DFT results

At the hybrid DFT (HSE06) level, LaPd4Sn2 [P42/mnm] (remark: doubtful: it includes the strain energy of another functional's geometry) shows an enthalpy of formation of -0.8 eV per atom.
According to hybrid DFT (HSE06), NbPdTiZn [P4mm] (remark: doubtful: it includes the strain energy of another functional's geometry) has an enthalpy of formation of -0.4 eV per atom.
According to DFT (PBEsol), Al4CuIr3 [P4/mmm] has an enthalpy of formation of -0.8 eV per atom.
According to DFT (PBEsol), Mg2Se2Sn3Te3 [Immm] has an enthalpy of formation of -0.6 eV per atom.
According to DFT (r2SCAN), B12HfTa8V [C2/m] has an enthalpy of formation of -0.9 eV per atom.
According to DFT (LDA), ordered PbSe0.4Te0.6 [I4/mmm] (remark: doubtful: it includes the strain energy of another functional's geometry) has an enthalpy of formation of -0.4 eV per atom.
According to rVV10, HfS2SeTaTe5Ti2 [Pm] has an enthalpy of formation of -0.8 eV per atom.
According to vdW-DF3-opt1, Nb2Ru3Ti [P-3m1] (remark: doubtful: it includes the strain energy of another functional's geometry) has an enthalpy of formation of -0.4 eV per atom.
According to hybrid DFT (HSE06), Y4InSe3 [I4/mmm] (remark: doubtful: it includes the strain energy of another functional's geometry) has an enthalpy of formation of -1.7 eV per atom.
At the PET-MAD-S 1.6 (machine-learned potential) level, Al2Hf3Nb [P-3m1] shows an enthalpy of formation of -0.3 eV per atom.
At the SevenNet-0 (machine-learned potential) level, ScInSe2 [R3m] shows an enthalpy of formation of -1.2 eV per atom.
At the r2SCAN+SOC level, ThTlTe2Br [P21/m] (remark: doubtful: it includes the strain energy of another functional's geometry) shows an enthalpy of formation of -1.3 eV per atom.
At the optB88-vdW level, O10P2TaV [P4mm] shows an enthalpy of formation of -2.6 eV per atom.
At the optPBE-vdW level, Nb3HfV2GeSi2 [Amm2] (remark: doubtful: it includes the strain energy of another functional's geometry) shows an enthalpy of formation of -0.4 eV per atom.
At the hybrid DFT (HSE06) level, Cu5Rh [R32] (remark: doubtful: it includes the strain energy of another functional's geometry) shows an enthalpy of formation of 0.0 eV per atom.
According to DFT (PBEsol), AsBi3Sb4U4 [I-42m] has an enthalpy of formation of -0.1 eV per atom.
According to optB88-vdW, Al2GaPt3Zr3 [Amm2] (remark: doubtful: it includes the strain energy of another functional's geometry) has an enthalpy of formation of -1.0 eV per atom.
According to mBEEF, O3Pt2S5Ti2 [Cm] (remark: doubtful: it includes the strain energy of another functional's geometry) has an enthalpy of formation of -1.1 eV per atom.
At the DFT (r2SCAN) level, monoclinic DyNbO4 shows an enthalpy of formation of -3.4 eV per atom.
At the vdW-DF level, La6S2SeTe3 [C2/m] (remark: doubtful: it includes the strain energy of another functional's geometry) shows an enthalpy of formation of -1.9 eV per atom.
At the DFT (r2SCAN) level, La2NTe [P4/nmm] shows an enthalpy of formation of -1.8 eV per atom.
According to DFT (r2SCAN), In3Al2N3P2 [Cm] has an enthalpy of formation of -0.4 eV per atom.
According to DFT (LDA), Cu2NbNi2Pt [Imm2] (remark: doubtful: it includes the strain energy of another functional's geometry) has an enthalpy of formation of -0.3 eV per atom.
According to rev-vdW-DF2, Se3Sn2TaTe5V [Pm] has an enthalpy of formation of -0.3 eV per atom.